interstitial O in amorphous In-Ga-Zn-O with an In:Ga:Zn atomic ratio of 5:1:6 (at a site where it rests at charge 0 as a peroxide ion, with O bonded to Zn at 2.00 Å, In at 2.18 Å, and O bonded to Zn at 2.05 Å, In at 2.20 Å, In at 2.34 Å, Fermi level at the conduction band minimum, against ½O2) was studied in HSE06 (remark: a learned potential made the glass; not checked against measurements, and a related check on crystals missed; one site in one model), where its E_f (q = 0) equals 1.09 eV.
Within B3LYP-D4/C-PCM, the first transition state in the aqueous cleavage of the Si-O bond of Si(CH3)2(OSi(CH3)3)-OSi(CH3)3 by OH⁻ (3 further explicit waters, etchant at 1 mol/L, associative path; at this point: Si-O forms) is found to have a length of the Si–O bond to the leaving group of 1.727 angstrom, a magnitude of the imaginary vibrational frequency of 125 cm^-1, an internuclear distance of the nascent Si–O bond of 2.237 angstrom and a forming bond–leaving group bond angle of 180 degrees.
initially bare monoclinic HfO2(-111), after adsorbing 5.3 HF per nm² (1.31 nm² cell) was studied in r2SCAN+rVV10 (remark: a rebuilt layer, which a real surface needn't reach), where its mean net atomic charge (Bader) of added F with 1 Hf neighbors equals -0.76 e and its r(F-Hf), average bond length for added F atoms bonded to 1 Hf equals 1.992 angstrom.
Within HSE06 + Boltzmann transport with a constant relaxation time, NaCl-type tin arsenide (r2SCAN structure) (remark: the same calculation in r2SCAN missed its lab check on Hall coefficients for a constant mean free path) is found to have a weak-field ordinary Hall coefficient at 295 K of -1.95 ×10⁻¹⁰ m³/C.
the aqueous reaction with reactants CH3C(O)OOH and SiHF(SiH3)2 and products CH3COOH and SiF(OH)(SiH3)2 (undissociated molecules at 1 mol/L in pure water, no explicit solvent) was studied in ωB97M-V/SMD//B3LYP-D4 (remark: checked against only a few measurements), where its Gibbs free energy of reaction at 25 °C equals -436.0 kJ mol⁻¹ and its electronic energy difference ΔEel (products minus reactants) equals -445.2 kJ mol⁻¹.
Within r2SCAN, interstitial W in GaAl7N8 (Cm) (an ordered alloy) (remark: the spin is unsure; a lower state may be missing) is found to have an on-site magnetic moment of W in the +5 charge state, integrated over the PAW sphere of 0.71 μB, an on-site magnetic moment of W in the +4 charge state, integrated over the PAW sphere of 1.39 μB, an on-site magnetic moment of W in the +1 charge state, integrated over the PAW sphere of 0.74 μB and an on-site magnetic moment of W in the -1 charge state, integrated over the PAW sphere of 0.10 μB.
Within HSE06 on r2SCAN+rVV10 geometries, brookite TiO2:Sn (2 Sn_Ti in 8 f.u.) (one quasi-random cell, stress-free) (remark: the same calculation in r2SCAN+rVV10 missed its lab check; these methods wrongly put other TiO2 phases below rutile; the brookite cell's phonons weren't tested) is found to have an energy with the rutile phase taken as zero of -0.5 meV per formula unit.
Within r2SCAN+rVV10 on r2SCAN geometries, the recoil ejection of N from the surface of clean AlN(10-10) (kick along the outward normal to the N atom, which has 4 N-Al bonds to the surface and lies 0.84 Å below the highest atom, 0.93 nm² cell at 0 K) (remark: not checked against measurements) is found to have a ΔE for removal of neutral N to infinity (all atoms frozen) of 10.24 eV.